Computed values

* amorphous ZrO2 between TiN(001) electrodes with 5.2 more O per nm², Ti atom (bonded to 3 O at 1.90 to 2.24 Å and 4 N at 2.01 to 2.64 Å; bonded to the added O; 0.5 Å outside the electrode's outer plane) at O on N's site (in the electrode's outer plane) in a stack: PBEsol ΔSCF on r2SCAN geometries (remark: atoms' shifts narrowly missed their lab check; one small model of the interface) change in the same atom's Ti 2p binding energy on introducing the defect 0.10 eV, initial-state component of the Ti 2p CLS vs. the same atom in the defect-free cell 0.19 eV, Ti 2p chemical shift due to final-state effects, relative to the same atom in the defect-free system -0.09 eV